Calculated properties

Task: estimate the HSE06+D3(BJ) result for Se<sub>6</sub>Sn<sub>2</sub>Ti [No. 148].
Answer: lowest zone-centre optic mode frequency (negative when imaginary) -36.52 1/cm

Q: What does SevenNet-l3i5 (machine-learned potential) give for Cu<sub>3</sub>Ru<sub>2</sub> [No. 139]?
A: The lowest zone-centre optic mode frequency (negative when imaginary) is 68.67 1/cm.

Task: estimate the HSE06 result for Cl<sub>4</sub>Cs<sub>2</sub>RbTl [No. 139] (-1% uniaxial strain along [001]).
Answer: lowest zone-centre optic mode frequency (negative when imaginary) -51.04 1/cm

Task: estimate the SOGGA result for O<sub>6</sub>PdPt<sub>2</sub>Sr [No. 65].
Answer: lowest zone-centre optic mode frequency (negative when imaginary) 102.9 1/cm

Task: estimate the PBEsol result for Hg<sub>2</sub>Se<sub>4</sub>TeZn<sub>3</sub> [No. 160].
Answer: lowest zone-centre optic mode frequency (negative when imaginary) 14.37 1/cm

Q: What does PBEsol give for MoRhW<sub>6</sub> [No. 65]?
A: The lowest zone-centre optic mode frequency (negative when imaginary) is -33.75 1/cm.

Task: estimate the rev-vdW-DF2 result for CGe<sub>3</sub>Pb<sub>4</sub> [No. 115] (+1.5% biaxial strain in the (001) plane).
Answer: lowest zone-centre optic mode frequency (negative when imaginary) 22.22 1/cm

Task: estimate the PBEsol result for InY<sub>2</sub> [No. 194] (-1.2% uniaxial strain along [1-100]).
Answer: lowest zone-centre optic mode frequency (negative when imaginary) 63.63 1/cm